DFT results

At the r²SCAN level, O trapped at a vacancy of N in TiTaN2 (space group I41/amd) (O next to 3 Ta and 3 Ti and 2 N) (remark: not checked against measurements; the real crystal is probably full of vacancies, unlike this ideal one) shows an Eb of interstitial O to the vacancy (no ZPE, Eb > 0 for attraction) of 3.95 eV and a vacancy trapping energy of interstitial oxygen with zero-point correction (positive when trapping is favorable) of 4.01 eV.
According to r²SCAN, O bound to the Mo vacancy in Mo2C (space group Pbcn, No. 60) (O next to 5 Mo and 2 C) (remark: not checked against measurements; the lowest interstitial has a host atom off its site, which may take a high barrier to reach; in the undisturbed crystal it would dissolve less, bind to vacancies more strongly and perhaps move faster; a lower form may have been missed) has an Eb of interstitial O to the vacancy (no ZPE, Eb > 0 for attraction) of 1.16 eV and a vacancy trapping energy of interstitial oxygen with zero-point correction (positive when trapping is favorable) of 1.19 eV.
At the r2SCAN+rVV10 on rescaled r2SCAN geometries level, O bound to the N vacancy in V2N (space group P-31m, No. 162) (the lowest of the inequivalent N sites, O next to 6 V) (remark: not checked against measurements; includes the vacancy's move to another kind of site) shows an Eb of interstitial O to the vacancy (no ZPE, Eb > 0 for attraction) of 2.09 eV and a trapping energy of interstitial oxygen at the vacancy (positive if trapping is favourable, including r2SCAN zero-point energy) of 2.10 eV.
According to RPBE on rescaled r2SCAN geometries, O bound to the Zr vacancy in ZrSi2 (space group Cmcm, No. 63) (O next to 2 Si) (remark: not checked against measurements) has an Eb of interstitial O to the vacancy (no ZPE, Eb > 0 for attraction) of 0.71 eV and a trapping energy of interstitial oxygen at the vacancy (positive if trapping is favourable, including r2SCAN zero-point energy) of 0.72 eV.